Calculated properties

- ordered Zn0.2Cd0.8S0.4Te0.6 (space group #160): PET-MAD-S 1.6 (machine-learned potential) bulk modulus 46 GPa
- ordered HgGe0.5Si0.5As2 (space group #121): PET-MAD-S 1.6 (machine-learned potential) bulk modulus 65 GPa
- Ti3WC2As2 (space group #156): DFT (PBEsol) bulk modulus 205 GPa
- CsK2BiF6 (space group #146): DFT (PBEsol) bulk modulus 25 GPa
- TiAlSi (space group #63): PET-OMAD-S (machine-learned potential) bulk modulus 117 GPa
- InNiF6 (space group #148): PET-OMat-S (machine-learned potential) bulk modulus 34 GPa
- PdPtNi2Ge2 (space group P4mm): DFT (PBEsol) bulk modulus 199 GPa
- CuSc2AsS2 (space group #119): PET-OMAD-S (machine-learned potential) bulk modulus 70 GPa
- ordered BeSn0.5Si0.5P2 (space group #82): PET-OMAD-S (machine-learned potential) bulk modulus 83 GPa
- Ti4NiPt3Ge4 (space group #215): DFT (PBEsol) bulk modulus 165 GPa
- Ba2CuO2F2 (space group #139): SevenNet-l3i5 (machine-learned potential) bulk modulus 76 GPa
- ordered Fe2Al0.5Ga0.5B2 (space group #12): DFT (PBEsol) (remark: doubtful: it relaxed to a cell whose proportions differ from the given one's by over 8%) bulk modulus 220 GPa